Q: What does r2SCAN+rVV10 give for a B atom (bonded to 3 Cl, and to O of the surface) of intact adsorbed BCl3 on fluorinated m-HfO2(001) with 7.6 bridging F/nm² (coverage = 0.95/nm2) (remark: one of several forms of this termination; the surface is metastable, as it has a lower form; partly dissociated, with a bond stretched by over 18%)?
A: The smallest bonded B–Cl distance is 1.80 Å, the length of the longest boron–chlorine bond is 2.12 Å, the distance from adsorbate B to the bonded surface O atom is 1.45 Å and the height z (z = 0 at the top heavy atom of the adsorbate-free surface) is 1.3 Å.

Q: What does r2SCAN on HSE06 geometries give for F on O's site next to a vacancy of O in hexagonal La2O3 [P-3m1] (charge -2, spin 3/2, on the O site with 6 La at a mean 2.73 Å and the O site with 4 La at a mean 2.39 Å, about Cs symmetry, nucleus: La with 6 O at 2.41 to 2.86 Å, 3.69 Å from the atom with the most spin) (remark: the ground state is unsure)?
A: The net spin within the atom's Voronoi cell is 0.171 electrons.

Task: estimate the HSE06-D3(BJ)//r2SCAN+rVV10 result for the reaction O-H* + WF6 → O-WF5* + HF (first ligand exchange) on bixbyite In2O3(111) with a bridging hydroxyl coverage of 3.4 OH/nm² (in-plane supercell area 1.78 nm²) (remark: not checked against measurements; other bonds change too).
Answer: adsorption energy of the reactant before it reacts (negative values mean binding) -2.20 eV, reaction energy from separated reactants to separated products -1.30 eV, E(adsorbed products) − E(separated reactants), before desorption -2.25 eV and energy required to desorb the gaseous product 0.95 eV

Q: What does HSE06 give for a P vacancy near the HfO2/In-terminated InP(001) interface (2.0 Å into the InP from interface 2, the lower cation-terminated (001) face of InP against HfO2, at a site bonded to 4 In) (remark: one site in one model)?
A: The net spin moment of the cell at charge -4 is 1 Bohr magnetons, the d(In–In), shortest across the vacancy in the -4 charge state is 2.85 Å and the largest atomic Hirshfeld spin population, on In, charge state -4 is 0.33 Bohr magnetons.

Q: What does r²SCAN give for Ti at the Σ17 (530)[001] symmetric tilt grain boundary in bcc Mo (substituting for Mo, 3.46 solute atoms per nm²) (remark: the solute's site lies off the boundary plane)?
A: The closest Ti-Mo approach is 2.69 Å, the minimum Ti-Ti distance is 3.15 Å, the titanium solute charge by Bader partitioning is 1.19 e and the expansion normal to the boundary relative to the clean boundary is 0.00 Å.

Q: What does HSE06-D3//r2SCAN+rVV10 give for MgCp2 adsorbed on fluorinated wurtzite ZnO(10-10), with 11.9 F per nm² (coverage 0.75 per nm², reacted: split into MgC5H5 (on F and O) and C5H5 (on Zn), 5 Mg-C bonds opened) (remark: not checked against measurements; the surface is metastable, as it has a lower form; other products may be lower)?
A: The energy of reactive adsorption from the gas phase, negative for exothermic adsorption is -2.43 eV.

Task: estimate the LAK on r2SCAN geometries result for InGaZnO4 (R3m) with V on 11.1% of the Ga sites (1.4×10²¹ cm⁻³) (crystal with Ga and Zn in separate layers, periodic array of neutral dopants, at the undoped r2SCAN lattice, site symmetry m, no spin-orbit coupling) (remark: not checked against measurements; another form is close in energy, and other methods may prefer it).
Answer: mean energy of the second-lowest minority-spin V d level in the conduction band above the valence band edge 5.40 eV, bottom of the second-lowest minority-channel V d state in the conduction band, referenced to the valence band top 5.25 eV, E_top − E_VBM of the second-lowest minority-spin V d-derived level in the conduction band 5.64 eV, occupation of the second-lowest minority-spin V d level in the CB 0.0 % and fraction on V of the second-lowest minority-spin V d level in the conduction band 62 %

Q: What does r²SCAN give for an O atom (bonded to 1 Ga and 2 Zn; 2.75 Å from the defect) at interstitial H (charge -1; as H on metal; nearest metals Ga at 1.7 Å, Zn at 1.7 Å, Ga at 2.6 Å, Zn at 2.9 Å and Zn at 3.3 Å) in amorphous Ga-Zn oxide (Ga:Zn = 1:2) (remark: not checked against measurements; a learned potential made the glass; usually not the lowest form at this charge; without the cell's charged background, about 0.2 eV higher per unit of positive charge; with the core hole its sign may differ)?
A: The initial-state O 1s core-level shift (CLS) from the mean O binding energy in the defect-free film is -0.10 eV and the initial-state chemical shift of the O 1s XPS binding energy from the same atom's defect-free value is 0.04 eV.

Q: What does HISS + one-dimensional multiphonon theory with HSE06 coupling give for Os on Ti's site in rutile TiO2 [P42/mnm] (net spin 0 μB at charge +4 and 1 μB at charge +3) (remark: an unsure charge correction; depends on the cell's size; the host also self-traps holes; other routes probably dominate; such values missed their lab check badly, and real capture can be far faster)?
A: The σ_p (direct multiphonon, 300 K, q = +3) is 1e-18 cm².

Task: estimate the r2SCAN+rVV10//rev-vdW-DF2 result for the breakup of surface-bound Rh(CH2CHCH2)3 into adsorbed Rh(CH2CHCH2)2 and CH2CHCH2 fragments on the (111) face of rhodium already carrying 7.6 CO per square nanometer (slab cell with a surface area of 1.57 nm²) (remark: the same calculation in rev-vdW-DF2 missed its lab check on clean surfaces' barriers; the path may rise further; any barrier to entering the layer is left out; only an estimate, as no saddle converged; the slab's lower magnetic state isn't used).
Answer: TS energy vs. gas-phase reactant -2.15 eV

Task: estimate the HSE06 on r2SCAN geometries result for palladium replacing germanium at the Shockley partial of 90° character in Ge (germanium) [Fd-3m, No. 227] (Burgers vector 1/6⟨112⟩, line along ⟨110⟩, glide plane (111), core structure: glide set, with the double-period reconstruction, one defect per 16.1 Å of line) (remark: the same calculation in r2SCAN missed its lab check in Si; an electronic state is unsure).
Answer: E_b to the dislocation (E_b > 0 attractive), E_F at midgap, q_core = -2, q_bulk = 0 1.25 eV, segregation energy to the dislocation for charge state 0, sign chosen so that positive means attraction 1.09 eV and segregation energy to the dislocation for charge state -1, sign chosen so that positive means attraction 1.21 eV

Q: What does PBEsol ΔSCF on r2SCAN+rVV10 geometries give for a surface Si atom (bonded to Si and 2 Ge, and to N of the adsorbate; 1.9 Å below the adsorbate-free surface's top heavy atom) beside reacted Hf(NMe2)4 (turned into C8H24ClHfN4 (with Cl from the slab, on Si)) on Si0.5Ge0.5(100)-(2×1), with one Cl on each dimer atom (coverage 0.82 per nm²) (remark: its lab check passed, but had no case like this; one random arrangement of the alloy; other products may be lower; less sure, as electrons probably drifted into a level that the hole pulls down)?
A: The binding energy E_b of the silicon 2p3/2 level with respect to the vacuum level of the surface without adsorbates (calibrated to one measured line) is 105.97 eV and the XPS chemical shift of Si 2p3/2 from the substrate component is 0.61 eV.